DFT results

Within r2SCAN on r2SCAN+rVV10 geometries, a Pca2_1 HfO₂ (100) slab in vacuum (6 cation layers) (polar c axis, 1×2 surface cell (51 Å²), unpassivated, 2 Sm_Hf + 1 V_O per cell, Sm in the subsurface (second) cation layer) (remark: the same calculation in r2SCAN+rVV10 missed its lab check; the doped film is only metastable with the dopants in the middle; includes a rearrangement of a face with the dopants in the middle) is found to have a segregation energy relative to the film centre, negative if favourable of -0.163 eV per Sm.